Calculated properties

monoclinic MnTeO3 (P21/c, monoclinic)
functional: r2SCAN
remark: not the ground state
mean distance from the Mn site to its 7 nearest neighbours: 2.456 Å